{"formula": "Bi14O16(SeO4)5", "sg": "C2", "case": "Bi vacancy (V(Bi)), 4c site (0.24, 0, 0.82)", "xc": "r2SCAN with HSE06 band edges", "zero phonon line (electron capture at charge +1) [eV]": 2.11, "relaxation energy (electron capture at charge +1) [eV]": 1.32, "mean phonon energy (electron capture at charge +1) [meV]": 79, "classical barrier to nonradiative capture (electron capture at charge +1) [eV]": 0.12}
{"formula": "Li2HfO3 (lithium metahafnate)", "sg": "C2/c", "case": "C at the O position (C(O)), 8f (0.23, 0.42, 0.51), growth conditions giving the lowest defect formation energy", "xc": "r2SCAN with HSE06 band edges", "remark": "further charges may be stable", "formation energy with Fermi level at valence band top (charge +4) [eV]": -6.60, "formation energy with Fermi level at valence band top (charge +3) [eV]": -3.77, "formation energy with Fermi level at valence band top (charge +2) [eV]": -1.14, "formation energy with Fermi level at valence band top (charge +1) [eV]": 2.28, "formation energy with Fermi level at valence band top (charge 0) [eV]": 4.38, "formation energy with Fermi level at valence band top (charge -1) [eV]": 7.73}
{"formula": "Lu3Ga5O12 (LuGG)", "sg": "Ia-3d", "case": "H interstitial (H(i))", "xc": "DFT-HSE06", "transition level above valence band (+1/-1) [eV]": 4.43, "transition level below conduction band (+1/-1) [eV]": 0.77}
{"formula": "CaHg2", "sg": "P6/mmm", "case": "(10-11) face, outermost layer Hg, subsurface Ca", "xc": "DFT-r2SCAN", "outer atoms move out from slab middle (Hg) [Å]": -0.15}